Simulation summary

O12P2SeZr2 in Cc | r²SCAN shifted to the HSE06 gap | direct absorption edge (α = 1 μm⁻¹) 5.67 eV | theoretical onset–gap separation (E_onset − E_gap) 0.24 eV | direct absorption edge (α = 10 μm⁻¹) 6.46 eV | α_dir(589 nm) 0.00 per μm | photovoltaic efficiency limit of a 0.5 μm film from direct optical transitions 0.0 %
GeLa2MoO8 in I-4 | r²SCAN shifted to the HSE06 gap | direct absorption edge (α = 1 μm⁻¹) 4.07 eV | theoretical onset–gap separation (E_onset − E_gap) 0.15 eV | direct absorption edge (α = 10 μm⁻¹) 4.15 eV | α_dir(589 nm) 0.00 per μm | photovoltaic efficiency limit of a 0.5 μm film from direct optical transitions 0.0 %
Na2PdTeO6 in P-31c | r²SCAN shifted to the HSE06 gap | direct absorption edge (α = 1 μm⁻¹) 3.53 eV | theoretical onset–gap separation (E_onset − E_gap) 0.12 eV | direct absorption edge (α = 10 μm⁻¹) 3.77 eV | α_dir(589 nm) 0.00 per μm | photovoltaic efficiency limit of a 0.5 μm film from direct optical transitions 1.1 %
MnGa4O8 in C2/m | r²SCAN+U shifted to the HSE06 gap | direct absorption edge (α = 1 μm⁻¹) 3.53 eV | theoretical onset–gap separation (E_onset − E_gap) 0.26 eV | direct absorption edge (α = 10 μm⁻¹) 3.82 eV | α_dir(589 nm) 0.00 per μm | photovoltaic efficiency limit of a 0.5 μm film from direct optical transitions 0.8 %
Bi2Na3PuS6 in C2/m | r²SCAN shifted to the HSE06 gap | direct absorption edge (α = 1 μm⁻¹) 3.71 eV | theoretical onset–gap separation (E_onset − E_gap) 1.02 eV | direct absorption edge (α = 10 μm⁻¹) 4.54 eV | α_dir(589 nm) 0.00 per μm | photovoltaic efficiency limit of a 0.5 μm film from direct optical transitions 1.0 %
GeI6Th in P-31m | r²SCAN+rVV10 shifted to the HSE06 gap | direct absorption edge (α = 1 μm⁻¹) 2.95 eV | theoretical onset–gap separation (E_onset − E_gap) 0.08 eV | direct absorption edge (α = 10 μm⁻¹) 3.05 eV | α_dir(589 nm) 0.00 per μm | photovoltaic efficiency limit of a 0.5 μm film from direct optical transitions 5.2 %
BaO8PtV2 in P-3 | r²SCAN shifted to the HSE06 gap | direct absorption edge (α = 1 μm⁻¹) 3.69 eV | theoretical onset–gap separation (E_onset − E_gap) 0.07 eV | direct absorption edge (α = 10 μm⁻¹) 3.75 eV | α_dir(589 nm) 0.00 per μm | photovoltaic efficiency limit of a 0.5 μm film from direct optical transitions 0.6 %
Cl6KSrU in P-31c | r²SCAN+U shifted to the HSE06 gap | direct absorption edge (α = 1 μm⁻¹) 3.34 eV | theoretical onset–gap separation (E_onset − E_gap) 0.00 eV | direct absorption edge (α = 10 μm⁻¹) 3.65 eV | α_dir(589 nm) 0.00 per μm | photovoltaic efficiency limit of a 0.5 μm film from direct optical transitions 1.7 %
ClS3Tl in P-1 | r²SCAN+rVV10 shifted to the HSE06 gap | direct absorption edge (α = 1 μm⁻¹) 3.05 eV | theoretical onset–gap separation (E_onset − E_gap) 0.15 eV | direct absorption edge (α = 10 μm⁻¹) 3.66 eV | α_dir(589 nm) 0.00 per μm | photovoltaic efficiency limit of a 0.5 μm film from direct optical transitions 3.8 %
Ba3O6Pu in P21/c | r²SCAN shifted to the HSE06 gap | direct absorption edge (α = 1 μm⁻¹) 4.16 eV | theoretical onset–gap separation (E_onset − E_gap) 1.29 eV | direct absorption edge (α = 10 μm⁻¹) 4.22 eV | α_dir(589 nm) 0.00 per μm | photovoltaic efficiency limit of a 0.5 μm film from direct optical transitions 1.4 %
C8H6ClN3O in P-1 | r²SCAN+rVV10 shifted to the HSE06 gap | direct absorption edge (α = 1 μm⁻¹) 4.37 eV | theoretical onset–gap separation (E_onset − E_gap) 0.09 eV | direct absorption edge (α = 10 μm⁻¹) 4.42 eV | α_dir(589 nm) 0.00 per μm | photovoltaic efficiency limit of a 0.5 μm film from direct optical transitions 0.0 %
Al4O7Pb in Pmn21 | r²SCAN shifted to the HSE06 gap | direct absorption edge (α = 1 μm⁻¹) 5.69 eV | theoretical onset–gap separation (E_onset − E_gap) 0.62 eV | direct absorption edge (α = 10 μm⁻¹) 5.98 eV | α_dir(589 nm) 0.00 per μm | photovoltaic efficiency limit of a 0.5 μm film from direct optical transitions 0.0 %
C10H14B2CdCl4N2O4 in P-1 | r²SCAN+rVV10 shifted to the HSE06 gap | direct absorption edge (α = 1 μm⁻¹) 4.21 eV | theoretical onset–gap separation (E_onset − E_gap) 0.09 eV | direct absorption edge (α = 10 μm⁻¹) 4.58 eV | α_dir(589 nm) 0.00 per μm | photovoltaic efficiency limit of a 0.5 μm film from direct optical transitions 0.0 %
Li5MnO4 in P-1 | r²SCAN+U shifted to the HSE06 gap | direct absorption edge (α = 1 μm⁻¹) 4.66 eV | theoretical onset–gap separation (E_onset − E_gap) 0.30 eV | direct absorption edge (α = 10 μm⁻¹) 4.96 eV | α_dir(589 nm) 0.00 per μm | photovoltaic efficiency limit of a 0.5 μm film from direct optical transitions 0.0 %
C11H7O3Re in P-1 | r²SCAN+rVV10 shifted to the HSE06 gap | direct absorption edge (α = 1 μm⁻¹) 4.61 eV | theoretical onset–gap separation (E_onset − E_gap) 0.00 eV | direct absorption edge (α = 10 μm⁻¹) 4.68 eV | α_dir(589 nm) 0.00 per μm | photovoltaic efficiency limit of a 0.5 μm film from direct optical transitions 0.0 %
Cs2F12Mg3Np in R-3m | r²SCAN shifted to the HSE06 gap | direct absorption edge (α = 1 μm⁻¹) 6.41 eV | theoretical onset–gap separation (E_onset − E_gap) 2.23 eV | direct absorption edge (α = 10 μm⁻¹) 7.94 eV | α_dir(589 nm) 0.00 per μm | photovoltaic efficiency limit of a 0.5 μm film from direct optical transitions 0.0 %